Computed values

At the PET-OMAD-S (machine-learned potential) level, a (0001) slab of InSn3 (P6_3/mmc) (8.2 Å slab) shows a γ_surf of 0.40 J m-2.
At the DFT (PBEsol) level, a (100) slab of MgPd8 (I4/mmm) (8.3 Å slab) shows a calculated E_gap of 0.00 eV.